MgGeN2 in P3m1, trigonal, (0001) in-plane biaxial strain of -3% / PBE+D3 (remark: doubtful) / reciprocal of the direction-averaged inverse hole effective mass 0.498 m0
AlAs, under 1.5 GPa / PBEsol / reciprocal of the direction-averaged inverse hole effective mass 0.239 m0